Simulation summary

Formula; Case; Method; Remark; ETS − EFS [eV]; Total-energy change from initial to final state [eV]
near-interface Si dangling bond with three C neighbours in SiO2 on the polar 4H-SiC surfaces; 0.8 Å into the 4H-SiC from interface 1, the Si face, (0001), of 4H-SiC against SiO2, total charge 0, reaction: Si-H → bare Si + H on a nearby anion; RPBE; "one path at one site in one model; the end is hardly a minimum; the same calculation in HSE06 missed its lab check"; 0.01; 2.81